{"compound": "M'-yttrium tantalate", "space_group": "No. 13", "system": "hafnium substituting for yttrium (Hf_Y), 25% Hf-doped", "method": "PBE", "total spin moment per cell [Bohr magnetons]": 1, "largest on-site spin moment [Bohr magnetons]": 0.127}
{"compound": "cadmium mercury zinc sulfide CdHgZnS₃", "space_group": "No. 8", "method": "PBE", "separation of the closest pair of atoms [angstrom]": 2.353}
{"compound": "ZrTiSi2", "space_group": "Pmn21", "method": "PBE", "E_form [eV/atom]": -0.84}
{"compound": "niobium tungsten telluride NbWTe₄", "space_group": "No. 8", "system": "phosphorus substituting for tellurium (P_Te) (site 2 of 4), sublattice concentration 1/24", "method": "PBE+D3(BJ)", "energy of substitution [eV]": 0.45}
{"compound": "magnesium zinc fluoride MgZnF₄", "space_group": "No. 65", "system": "neutral magnesium-on-zinc antisite defect (Mg_Zn), 24-atom simulation cell, with respect to the elemental phases", "method": "PET-OMat-S (machine-learned potential)", "energy of formation [eV]": -3.69}
{"compound": "tetragonal perovskite barium titanate", "method": "r2SCAN", "calculated width of the largest electronic gap close to E_F [eV]": 2.179, "calculated E_gap (HOMO-LUMO) [eV]": 2.179, "measured": "band gap = 3.3 eV (perovskite, approximate)"}
{"compound": "HfSn₂S₅Se", "space_group": "No. 8", "system": "ultrathin sheet, 1-layer-thick film", "method": "vdW-DF-cx", "conduction band minimum below the vacuum level [eV]": 5.70}
{"compound": "copper indium gallium oxide Cu₄InGa₃O₈", "space_group": "No. 10", "system": "aluminum substituting for gallium (Al_Ga) (site 1 of 3), sublattice concentration 1/6", "method": "PBEsol", "energy of substitution [eV]": -2.69}
{"compound": "TlGaSeTe", "space_group": "No. 160", "system": "ultrathin sheet, 3 layers thick", "method": "r2SCAN+D3(BJ)", "nearest-neighbor distance averaged over all atoms [angstrom]": 2.658, "thickness t measured between outermost atomic centres [angstrom]": 22.03, "average interlayer spacing [angstrom]": 8.412}
{"compound": "AgMg2GaSe2S2", "space_group": "Pmn21", "method": "HSE06@PBE", "calculated band-gap energy [eV]": 2.90}
{"compound": "Cu₂NCl", "space_group": "No. 5", "system": "(100) surface plane, 7.1-Å-thick slab", "method": "PBEsol", "nearest-neighbor distance averaged over all atoms [angstrom]": 1.883, "extent of the slab's atomic coordinates along the surface normal [angstrom]": 6.017, "separation of the closest pair of atoms [angstrom]": 1.771}
{"compound": "AlCu", "space_group": "P63/mmc", "method": "PBEsol", "cell parameter a [angstrom]": 2.750, "c [angstrom]": 8.089}
{"compound": "Hf3ZrSe4Te3S", "system": "sheet", "method": "PBEsol", "nearest-neighbor distance averaged over all atoms [angstrom]": 2.663, "thickness t measured between outermost atomic centres [angstrom]": 3.421, "cell parameter a [angstrom]": 7.509, "average distance between Hf and its 6 nearest neighbours [angstrom]": 2.705, "average distance between Zr and its 6 nearest neighbours [angstrom]": 2.773}
{"compound": "Fe", "space_group": "I4/mmm", "system": "Al substituting for Fe, 1 in 32", "method": "PBE", "mean density of states in a window of roughly ±0.4 eV centred on E_F [states/eV per atom]": 1.260, "spin polarization around the Fermi energy [%]": -0.86, "total spin moment per cell [Bohr magnetons]": 2.456, "largest on-site spin moment [Bohr magnetons]": 1.704}
{"compound": "indium nitride (InN)", "system": "(11-20) surface plane, 5.3-Å-thick slab", "method": "PET-MAD-S 1.6 (machine-learned potential)", "surface energy σ [J m-2]": 1.53}
{"compound": "LaSbOSe₂", "space_group": "No. 129", "system": "(100) surface plane, 8.1-Å-thick slab", "method": "PBE", "ionisation energy [eV]": 5.02}
{"compound": "Si3N4", "system": "(0001) film, about 7 Å thick, with As for the outermost N", "method": "HSE06@PBE", "conduction band minimum below the vacuum level [eV]": 3.87}
{"compound": "zirconium tungsten carbide Zr₄WC₅", "space_group": "No. 166", "system": "neutral carbon vacancy (V_C) (site 2 of 3), 30 atoms per supercell", "method": "PBE", "mean density of states in a window of roughly ±0.4 eV centred on E_F [states/eV per atom]": 0.291}
{"compound": "Fe-Cu-Al compound FeCu₄Al₅", "space_group": "No. 123", "system": "ruthenium substituting for iron (Ru_Fe), sublattice concentration 1/4", "method": "PBE", "mean density of states in a window of roughly ±0.4 eV centred on E_F [states/eV per atom]": 0.300}
{"compound": "gold(III) oxide (Au₂O₃)", "space_group": "No. 43", "system": "(010) surface plane, 9.6-Å-thick slab", "method": "PBEsol", "ionisation energy [eV]": 6.56}
{"compound": "titanium iridium oxide TiIrO₄", "space_group": "No. 65", "system": "(100) surface plane, 12.8-Å-thick slab", "method": "PBE", "mean density of states in a window of roughly ±0.2 eV centred on E_F [states/eV per atom]": 0.475}
{"compound": "Ni-Cu-Al compound Ni₂CuAl₃", "space_group": "No. 99", "system": "neutral nickel-on-copper antisite defect (Ni_Cu), 24 atoms per supercell", "method": "PBEsol", "mean density of states in a window of roughly ±0.4 eV centred on E_F [states/eV per atom]": 0.370}
{"compound": "zirconium (Zr)", "system": "thin film exposing the (0001) face, approximately 8 Å thick", "method": "r2SCAN", "mean density of states in a window of roughly ±0.2 eV centred on E_F [states/eV per atom]": 1.175}
{"compound": "H4MgCdO4", "space_group": "C2/m", "method": "PBE+D3(BJ)", "G_H [GPa]": 31.99, "aggregate Young's modulus Y (VRH) [GPa]": 80.00, "frequency of the highest optical mode at Γ in the computed cell [cm-1]": 3727, "H₂CdO₂–H₂MgO₂ mixing energy (P-3m1 endmembers as reference) [meV atom⁻¹]": 13.39, "Poisson's ratio (Hill)": 0.251}